Calculated properties

r²SCAN+rVV10 gives Co₂MnSi(111)/RhSi(100), coincidence cell 3 an ideal work of separation of 4.23 J/m^2, a shortest nearest-neighbour distance across the interface of 2.16 Å and a contact potential difference V_CPD of -0.755 eV.
r²SCAN+rVV10 predicts that BaO₂(001)/ZnSiAs₂(110), coincidence cell 2 has an ideal work of separation of 0.683 J/m^2, a shortest nearest-neighbour distance across the interface of 1.58 Å and an interfacial dipole of -0.647 eV.
r²SCAN+rVV10 gives CdF₂(111)/hexagonal GaN(0001)B, coincidence cell 2 an ideal work of separation of 1.48 J/m^2, a shortest nearest-neighbour distance across the interface of 2.12 Å and an interfacial dipole of -0.543 eV.
r²SCAN+rVV10 predicts that SiC₂N₄(110)/BAs(110) has an ideal work of separation of 0.914 J/m^2, a shortest nearest-neighbour distance across the interface of 1.45 Å and an interfacial dipole of -0.316 eV.
r²SCAN+rVV10 gives Ir(100)/GaSb(100) (remark: this method failed a lab check: work of separation) an ideal work of separation of 3.87 J/m^2.
r²SCAN+rVV10 gives a film of Ag(001) on TiO₂(110) (brookite type) (remark: this method failed a lab check: a work of adhesion's change between two substrates) an ideal work of separation of 0.740 J/m^2, an adhesion energy Wad (capped at twice the metal's surface energy) of 0.739 J/m^2 and a contact angle θ of 115 deg.
r²SCAN+rVV10 predicts that Ba₂NF(0001)/YF₃(101) has an ideal work of separation of 1.01 J/m^2, a shortest nearest-neighbour distance across the interface of 2.17 Å and an interfacial dipole of -0.705 eV.
r²SCAN+rVV10 predicts that TaTe₂(20-1)/HfC(100) has an ideal work of separation of 0.743 J/m^2, a shortest nearest-neighbour distance across the interface of 3.04 Å and a contact potential difference V_CPD of 0.767 eV.